Calculated properties

crystal  space group  method  result
β-lithium orthophosphate  -  r2SCAN  average on-site force constant of Li 81 N/m; average on-site force constant of P 1033 N/m; average on-site force constant of O 337 N/m
CaGa  Cmcm  r2SCAN  average on-site force constant of Ca 58 N/m; average on-site force constant of Ga 66 N/m